Computed values

Compound, Symmetry, Case, Functional, Remark, Result
TaAs, I41md, "free-standing 1.72 nm thick (100) film, 10 atomic layers, 300 K, current along [001]", r²SCAN, not checked against measurements; very sensitive to the Fermi level, ballistic conductance per width 1.26 G₀/nm; ballistic conductance per cross-sectional area 0.0568 ×10¹⁵ S/m²; ratio to the bulk's ballistic conductance per area 3.07; ratio to the bulk's conductivity (at the same constant relaxation time) 1.23
W (tungsten), "Im-3m, no. 229", "freestanding 1.75 nm (100) film, 11 atomic layers, 300 K, current along [001]", PBEsol on rescaled r2SCAN geometries, not checked against measurements, ballistic conductance per width (Fermi level shifted by -0.2 eV) 18.1 G₀/nm; ballistic conductance per width (Fermi level shifted by -0.1 eV) 16.5 G₀/nm; ballistic conductance per width (Fermi level shifted by +0.1 eV) 17.0 G₀/nm; ballistic conductance per width (Fermi level shifted by +0.2 eV) 17.1 G₀/nm
NiAl (nickel monoaluminide), "Pm-3m, no. 221", "freestanding 1.82 nm (110) film, 9 atomic layers, with 8.6 H atoms/nm² adsorbed in an ordered layer on the top face, 300 K, current along [001]", PBEsol on rescaled r2SCAN geometries, not checked against measurements, ballistic conductance per width (Fermi level shifted by -0.2 eV) 20.2 G₀/nm; ballistic conductance per width (Fermi level shifted by -0.1 eV) 19.4 G₀/nm; ballistic conductance per width (Fermi level shifted by +0.1 eV) 18.6 G₀/nm; ballistic conductance per width (Fermi level shifted by +0.2 eV) 18.5 G₀/nm
NbAs (niobium arsenide), "I4_1md, no. 109", "freestanding 0.45 nm (112) film, 4 atomic layers, unlike faces with the top one Nb-terminated, 300 K, current along [1-10]", PBEsol + non-self-consistent spin-orbit coupling on rescaled r2SCAN geometries, not checked against measurements, ballistic conductance per width (Fermi level shifted by -0.2 eV) 2.80 G₀/nm; ballistic conductance per width (Fermi level shifted by -0.1 eV) 1.41 G₀/nm; ballistic conductance per width (Fermi level shifted by +0.1 eV) 0.875 G₀/nm; ballistic conductance per width (Fermi level shifted by +0.2 eV) 1.74 G₀/nm
Au (gold), "Fm-3m, no. 225", "freestanding 0.44 nm (110) film, 3 atomic layers, 300 K, current along [1-10]", RPBE on rescaled r2SCAN geometries, not checked against measurements, ballistic conductance per width 5.56 G₀/nm; ballistic conductance per cross-sectional area 0.968 ×10¹⁵ S/m²; ratio to the bulk's ballistic conductance per area 1.11; ratio to the bulk's conductivity (at the same constant relaxation time) 1.06
IrAl, Pm-3m, "free-standing 0.85 nm thick (110) film, 4 atomic layers, 300 K, current along [001]", PBEsol on rescaled r2SCAN geometries, not checked against measurements, ballistic conductance per width (Fermi level shifted by -0.2 eV) 11.0 G₀/nm; ballistic conductance per width (Fermi level shifted by -0.1 eV) 10.0 G₀/nm; ballistic conductance per width (Fermi level shifted by +0.1 eV) 8.69 G₀/nm; ballistic conductance per width (Fermi level shifted by +0.2 eV) 8.03 G₀/nm
Mo2N (dimolybdenum nitride), "I4_1/amd, no. 141", "freestanding 0.43 nm (100) film, 2 atomic layers, 300 K, current along [010]", PBEsol on rescaled r2SCAN geometries, not checked against measurements, ballistic conductance per width 6.98 G₀/nm; ballistic conductance per cross-sectional area 1.28 ×10¹⁵ S/m²; ratio to the bulk's ballistic conductance per area 1.34; ratio to the bulk's conductivity (at the same constant relaxation time) 1.23
Al3Sc (scandium trialuminide), "Pm-3m, no. 221", "freestanding 0.71 nm (111) film, 3 atomic layers, with 3.5 O atoms/nm² adsorbed in an ordered layer on the top face, 300 K, current along [10-1]", RPBE on rescaled r2SCAN geometries, not checked against measurements, ballistic conductance per width (Fermi level shifted by -0.2 eV) 3.73 G₀/nm; ballistic conductance per width (Fermi level shifted by -0.1 eV) 3.89 G₀/nm; ballistic conductance per width (Fermi level shifted by +0.1 eV) 3.13 G₀/nm; ballistic conductance per width (Fermi level shifted by +0.2 eV) 3.16 G₀/nm